Simulation summary

SnPbSi2Te6 [P312] by BEEF-vdW => calculated band gap 0.00 eV
Sr4Sb2O [I4mm] by HSE06 hybrid DFT => calculated band gap 1.58 eV
IrRhPt10 [I4/mmm], +1.5% biaxial strain in the (001) plane by HSE06 hybrid DFT => calculated band gap 0.00 eV
CaAgZnAl2 [Imm2] by r2SCAN meta-GGA => calculated band gap 0.00 eV
Cd2HgS3 [P-4m2] by HSE06 hybrid DFT => calculated band gap 1.47 eV
AgCuAl2Se4 [I-42m] by HISS => calculated band gap 2.32 eV
Be4ZrTi [Immm], -0.5% biaxial strain in the (001) plane by HSE06 hybrid DFT => calculated band gap 0.00 eV
CsK2Bi [Fm-3m] by TM => calculated band gap 0.67 eV
MgCd2WO6 [R3], at 5 GPa by DD-RSH-CAM => calculated band gap 5.15 eV
Ti3Sn [Pm-3m], +0.8% biaxial strain in the (001) plane by HSE06 hybrid DFT => calculated band gap 0.00 eV
In2AlN3 [P3m1] by r2SCAN meta-GGA => calculated band gap 0.69 eV
CaHfNi2 [P4/mmm] by DFT-LDA => calculated band gap 0.00 eV
MgZn2S2Te [P3m1] by DFT-LDA => calculated band gap 0.37 eV
CsLuO2 [P63/mmc] by HSE06 hybrid DFT => calculated band gap 4.01 eV
L12 TiPd3, -1% biaxial strain in the (001) plane by HSE06 hybrid DFT => calculated band gap 0.00 eV
In3AlAs4 [R3m] by HSE06 hybrid DFT => calculated band gap 0.81 eV
In2Ga2TeSeS2 [Cm] by revPBE0+SOC => calculated band gap 2.11 eV
Al2B3N5 [R3m], at 5 GPa by SCAN0 => calculated band gap 5.14 eV
Ta2Ru [I4/mcm] by MS-PBEl => calculated band gap 0.00 eV
Cd2Sn2AsBiSb2 [C2], on the lattice of Zn2Sn2AsBiSb2 by HSE12s => calculated band gap 0.29 eV
Pt2CuGa [P4/mmm] by LDA (VWN) => calculated band gap 0.00 eV
La2BiAs [R-3m] by r2SCAN meta-GGA => calculated band gap 0.00 eV
Mg5Zn2O7 [I4/mmm], at 5 GPa by HSE06 hybrid DFT => calculated band gap 4.58 eV
NbRh [Cmmm] by HSE06 hybrid DFT => calculated band gap 0.00 eV; vs measured: NbRh (L1_0, P4/mmm): band gap = 0 eV (a metal, no gap)
HfTiSb [P4/nmm] by r2SCAN meta-GGA => calculated band gap 0.00 eV
Pb6S5Se [C2/m] by r²SCAN50 => calculated band gap 2.64 eV
KTlSn2Br6 [R3] by DD-r²SCANH => calculated band gap 4.07 eV
KSc2BiO6 [R3], at 8 GPa by HSEsol => calculated band gap 2.84 eV
RbLi2BiCl6 [R-3] by AM05 => calculated band gap 3.77 eV
CaPd2Ga3 [P6/mmm] by HSE03 => calculated band gap 0.00 eV
TaZnGaAl [I-4m2] by PBEsol+SOC => calculated band gap 0.00 eV
InGaAl2N4 [R3m], -3.6% biaxial strain in the (0001) plane by PBE0 => calculated band gap 2.67 eV